Simulation summary

TcOs2 in P63/mmc
functional: r²SCAN
density: 18.84 g/cm^3
formation energy with respect to competing phases: 22 meV/atom
energy of cohesion: 7.56 eV atom⁻¹
DOS(E$_F$): 0.66 per eV per atom

hexagonal TmIr$_3$B$_2$ in P6/mmm
functional: r2SCAN, at 300 K with vibrations
equilibrium volume at room temperature (r2SCAN + phonons): 13.33 Å³/atom

tetragonal CaPbBi$_2$ in P4/mmm
functional: r2SCAN+rVV10
computed band-gap energy: 0.00 eV

hexagonal BaTlGa in P6$_3$mc
functional: r²SCAN
density: 7.33 g/cm^3
energy of cohesion: 2.79 eV atom⁻¹
DOS(E$_F$): 0.083 per eV per atom

tetragonal Ca$_4$YO$_4$N in I4/mmm
functional: r2SCAN+rVV10 with independent particles and HSE06's gap, where absorption reaches 1 per μm
absorption onset (α = 1 μm⁻¹): 2.01 eV

orthorhombic Mo$_3$C$_2$ in Immm
functional: r2SCAN+rVV10
formation enthalpy: -0.06 eV atom⁻¹
experiment: Mo3C2 (phase not stated): formation enthalpy -64 kJ/mol

ternary skutterudite Ge$_3$Ir$_2$S$_3$
functional: r²SCAN
ε$_∞$ (polaron model input): 12.06
zero-frequency permittivity ε(0) used in polaron modelling: 16.9

PaAu2Cd in Fm-3m
functional: r²SCAN
density: 14.44 g/cm^3
formation energy with respect to competing phases: 43 meV/atom
energy of cohesion: 3.97 eV atom⁻¹
DOS(E$_F$): 0.86 per eV per atom